Computed values

Within BEEF-vdW, a nanosheet of GeSnTe3 (P-31m, no. 162) (1 layer) is found to have an E_form of -0.08 eV per atom.
Within MACE-MPA-0 (machine-learned potential), BaPdSi3 (I4mm, no. 107) is found to have an E_form of -0.48 eV per atom.
Within r²SCAN+rVV10, Ag5BiPd6 (Cmmm, no. 65) is found to have an E_form of -0.13 eV per atom.
Within SevenNet-0 (machine-learned potential), Pd3AgCu4In4 (P3m1) is found to have an E_form of -0.17 eV per atom.
As measured, YAlO3 (perovskite, Pnma) has a formation enthalpy of -1813.4 kJ/mol (298 K). Within vdW-DF, yttrium monoaluminate (Pmc21, no. 26) (remark: doubtful: it includes the strain energy of another functional's geometry) is found to have an E_form of -3.44 eV per atom.
Within SevenNet-0 (machine-learned potential), Ba3S2Se2Sr3Te2 (P2/m, no. 10) is found to have an E_form of -1.96 eV per atom.
AlFeMnMo (F-43m, no. 216) was studied in rMS-RPBEl (remark: doubtful: it includes the strain energy of another functional's geometry), where its E_form equals -0.21 eV per atom.
Within r2SCAN meta-GGA, LaMnSbO6 (P312) is found to have an E_form of -2.43 eV per atom.
Within BLYP, BaIn2Ir4Sn4 (I-42m, no. 121) (remark: doubtful: it includes the strain energy of another functional's geometry) is found to have an E_form of -0.31 eV per atom.
ZnGe2O5 (C2/c) was studied in r2SCAN meta-GGA, where its E_form equals -1.78 eV per atom.
Within HSE06 hybrid DFT, Ag5Cu4 (R3) is found to have an E_form of 0.08 eV per atom.
Within r2SCAN meta-GGA, Cd2Zn3HgS3Se3 (Cm) is found to have an E_form of -0.73 eV per atom.
Ag2BeSe4Si (I-4, no. 82) was studied in SevenNet-l3i5 (machine-learned potential), where its E_form equals -0.41 eV per atom.
Within AM05, Cu3NiTe4 (P-43m, no. 215) is found to have an E_form of 0.14 eV per atom.
MoPd8 (I4/mmm) was studied in HSE06 hybrid DFT (remark: doubtful: it includes the strain energy of another functional's geometry), where its E_form equals -0.14 eV per atom.
HfSe8TaTi2 (C2/m, no. 12) was studied in SOGGA (remark: doubtful: it includes the strain energy of another functional's geometry), where its E_form equals -1.07 eV per atom.